Computed values

Q: What does HSE06 give for the Si–Y complex (Si$_{Al}$–Y$_{Al}$) in corundum (Al$_{2}$O$_{3}$) (charge 0, spin 1/2, about C3 symmetry, nucleus: O with 4 Al at 1.86 to 2.00 Å, 4.91 Å from the atom with the most spin, mean of 3 alike) (remark: this charge is never the stable one)?
A: The ¹⁷O Fermi contact term is -3.07 MHz, the A$_{dip}$(¹⁷O) (A∥ = A$_{iso}$ + 2A_dip) is -0.55 MHz, the ¹⁷O nuclear quadrupole coupling e²Qq/h is 2.89 MHz, the EFG asymmetry parameter η is 0.41, the Voronoi spin population of the atom is 0.003 electrons and the site-projected net spin of p character (PAW sphere) is 0.002 electrons.

Q: What does DD-PBE0 on HSE06 geometries give for In on Hf's site next to Ti on Hf's site in monoclinic HfO2 in P21/c (charge 0, spin 1/2, about C1 symmetry, nucleus: O with 3 Hf at 2.14 to 2.22 Å and 1 Ti at 2.27 Å, 2.85 Å from the atom with the most spin) (remark: a lower, rearranged state exists)?
A: The ¹⁷O Fermi contact term is -3.87 MHz, the A$_{dip}$(¹⁷O) (A∥ = A$_{iso}$ + 2A_dip) is -3.31 MHz, the ¹⁷O nuclear quadrupole coupling e²Qq/h is -1.54 MHz and the Voronoi spin population of the atom is 0.017 electrons.

Q: What does HSE06 give for the Al–La complex (Al$_{Zr}$–La$_{Zr}$) in monoclinic ZrO$_{2}$ in P2$_{1}$/c, #14 (charge -1, spin 1/2, about C1 symmetry, nucleus: O with 1 O at 2.12 Å and 3 Zr at 2.13 to 2.17 Å, 2.12 Å from the atom with the most spin) (remark: this charge is never the stable one)?
A: The ¹⁷O Fermi contact term is -74.0 MHz, the A$_{dip}$(¹⁷O) (A∥ = A$_{iso}$ + 2A_dip) is -77.0 MHz, the ¹⁷O nuclear quadrupole coupling e²Qq/h is -6.47 MHz, the EFG asymmetry parameter η is 0.21, the Voronoi spin population of the atom is 0.468 electrons and the s-orbital spin population in the atom's PAW sphere is 0.012 electrons.